| crystal | case | method | remark | result |
|---|---|---|---|---|
| MoSi2(s) formation via MoF5(g) + 13/2 SiH2I2(g) → MoSi2(s) + 5/4 SiF4(g) + 13/4 SiI4(g) + 13/2 H2(g) | - | RPBE//rev-vdW-DF2 | this method missed its lab check, putting depositions too far uphill | electronic energy of reaction -6.09 eV; ΔG_rxn (200 °C, each gas at 1 bar) -7.07 eV; ΔG_rxn (300 °C, each gas at 1 bar) -7.24 eV; ΔG_rxn (400 °C, each gas at 1 bar) -7.42 eV |
| Ir(111)-(2×2)-O (θ = 1/4, fcc sites) | surface Ir atom (bonded to 2 H, O and 9 Ir, and to C of the adsorbate; 0.9 Å below the adsorbate-free surface's top heavy atom) beside reacted Ta(NMe2)5 (split into C10H28N5Ta (on Ir and O) and 2 × H (on Ir)), coverage 0.98 per nm² | r²SCAN+rVV10 | other products may be lower | Ir-H bond distance 1.80 Å; Ir-O bond distance 2.10 Å; smallest bonded Ir–Ir distance 2.70 Å; maximum Ir–Ir bond length 3.10 Å; surface–adsorbate Ir–C bond length 2.09 Å |
| gas-phase reaction SnCl4(thf) → SnCl4 + THF | thf: tetrahydrofuran | PBE0-D3(BJ) | not checked against measurements | ΔH_diss(298 K) of the bond 46.2 kJ mol⁻¹; ΔrS(298 K, 1 bar) 159 J/(mol K) |
| gas-phase reaction LaCl2(NMe2) → LaCl2 + NMe2 | - | a collision-limit estimate on CCSD(T)//PBE0-D3(BJ) | not checked against measurements | upper bound on log10(k∞/s⁻¹) at 200 °C -21.6; upper bound on log10(k∞/s⁻¹) at 300 °C -14.5; upper bound on log10(k∞/s⁻¹) at 400 °C -9.5 |
| bilayer of WSSe (S-W-Se from the bottom) on WSe2 in AbA AbA stacking | sites lettered from the bottom, anions in capitals, strained to a common lattice | rev-vdW-DF2 | not checked against measurements; sensitive to the choice of valence shells | E − E(AbA BcB) 77.75 meV per unit cell; interlayer gap Δz between the interfacial atomic planes 3.708 Å |
| GaN | B-Li pair (B_Ga–Li_i), in its lowest form at each charge | r²SCAN | not checked against measurements | relaxation volume ΔV_rel of the +1 charge state, Fermi energy at the valence band edge -7.6 Å^3; relaxation volume for q = +1, EF at the CBM -1.9 Å^3; linear strain dependence of the formation energy under in-plane biaxial tension on (001), defect charge +1, Fermi level pinned at the valence band edge 124 meV/%; strain sensitivity of the defect formation energy under [100] uniaxial tensile stress, signed minimum over orientations (q = +1, Fermi level at VBM) 33 meV/%; formation energy change per unit tensile strain under [100] uniaxial stress, highest value over orientations, q = +1, EF at the valence band maximum 46 meV/% |
| amorphous In2O3 | O atom (bonded to 3 In; 3.76 Å from the defect) at interstitial H (charge -1; as a hydroxyl; nearest metals In at 2.2 Å, In at 2.4 Å, In at 2.5 Å, In at 3.0 Å and In at 3.4 Å) | r²SCAN | not checked against measurements; a learned potential made the glass; it may ionize in a larger cell; metals trap two of the electrons, and in HSE06 such forms are almost never as stable as charge +1; without the cell's charged background, about 0.2 eV higher per unit of positive charge; with the core hole its sign may differ | ΔEB(O 1s, initial state) with respect to the pristine-film O average -0.05 eV; O 1s binding energy shift without final-state effects, relative to the same atom in the absence of the defect -0.19 eV |
| the aqueous cleavage of the Si-N bond of Si(NH2)3-NHSi(CH3)3 (a cluster model of SiCN) by F⁻ | 3 further explicit waters, etchant at 1 mol/L, associative path | r²SCAN-D4/SMD//B3LYP-D4 | this method missed its lab check | reactant-complex free energy at 25 °C, referenced to the free reactants 20.4 kJ mol⁻¹; activation free energy from the separated reactants to the first transition state (Si–F bond formation) at 25 °C 66.0 kJ mol⁻¹; ΔG for forming the first intermediate, an adduct, from the separate reactants at 25 °C 43.6 kJ mol⁻¹; ΔG‡(TS2, H transfer) measured from the separated reactants at 25 °C 63.5 kJ mol⁻¹; G(INT2, adduct) − G(separated reactants) at 25 °C 59.1 kJ mol⁻¹; free energy of the third transition state (Si-N bond breaking) with respect to the isolated reactants at 25 °C 71.0 kJ mol⁻¹ |